Simulation summary

ordered Ge₀.₂₅Si₀.₇₅ in P4̄m2, no. 115, Ag_Ge defect, ordered alloy / DFT (r2SCAN) / r_min(Ag–Si), charge state q = 0 2.44 angstrom / Ag dopant offset from the lattice site at q = 0 0.01 angstrom